Simulation summary

With DFT (PBEsol), we obtain for hexagonal HgMoN₂ [P6₃mc, no. 186] a mean atomic volume of 12.2 Å3/atom. Calculations on tetragonal CaYPt₂ [P4/mmm, no. 123] (-0.75% [001] uniaxial strain) with hybrid DFT (HSE06) (remark: without LO-TO splitting) yield a highest phonon wavenumber at q = 0 (without LO–TO splitting) of 233 cm^-1.